Computed values

formula	space group	case	method	remark	result
MnNi5	-	(10-10) film, about 7 Å thick ({11-20} on the underlying hexagonal axes), with Pd for the outermost Ni	DFT (PBEsol)	-	net magnetization 1.00 μB per atom
orthorhombic Cd4HgSeTe4(100) surface	Imm2, no. 44	t_film = 4.5 Å	HSE06 hybrid DFT	-	avg. NN distance rNN 2.696 angstrom; geometric slab thickness excluding atomic radii 3.044 angstrom; minimum distance between any two atoms 2.589 angstrom
tetragonal intermetallic Ti2VAu	P4_2/mmc, no. 131	tungsten-for-titanium substitution, 1-in-16 replacement	DFT-LDA	-	average DOS within approximately ±0.4 eV of the Fermi level 1.075 states/eV per atom
orthorhombic Ca2Pd2Al4SiGe	Amm2, no. 38	-	LAK	-	calculated band gap 0.00 eV
monoclinic hafnium titanium tin sulfide (Hf2TiSnS8)	P2/m, no. 10	-	SOGGA	doubtful: the gap is so narrow that the bands may be inverted	directionally averaged hole effective mass (harmonic mean) 0.833 m_0
V2CrS4Se2	P3m1	P substituting for Se (site 2 of 2), 1 in 8	BEEF-vdW	doubtful	substitution energy 1.04 eV
cubic Ni6SiGe	Fm-3m, no. 225	-	LDA (VWN)	-	average DOS within approximately ±0.4 eV of the Fermi level 0.658 states/eV per atom
monoclinic InB4Sb5	Cm, no. 8	neutral boron vacancy defect (site 2 of 2), calculated in a cell of 30 atoms	DFT (PBEsol)	-	mean radial displacement of the defect's first coordination shell (positive outward) -0.102 angstrom; largest host-atom relaxation distance 0.264 angstrom
triclinic GeSi3C3Sn	P1, no. 1	arsenic-for-carbon substitution (site 6 of 6), 1-in-12 replacement	r2SCAN meta-GGA	-	substitution energy 0.62 eV
hexagonal titanium germanide (Ti5Ge3)	P6_3/mcm, no. 193	tantalum-for-germanium substitution, 1-in-12 replacement	SOGGA	doubtful: it includes the strain energy of another functional's geometry	substitution energy 3.43 eV
orthorhombic titanium manganese antimonide (TiMnSb)	Pnma, no. 62	(100) facet, t_film = 13.4 Å	r2SCAN meta-GGA	doubtful	surface energy γ 1.25 J/m2
tetragonal titanium vanadium germanide (Ti4VGe3)	I4/mcm, no. 140	(100) facet, t_film = 9.9 Å	r2SCAN meta-GGA	-	avg. NN distance rNN 2.572 angstrom; geometric slab thickness excluding atomic radii 9.159 angstrom; minimum distance between any two atoms 2.502 angstrom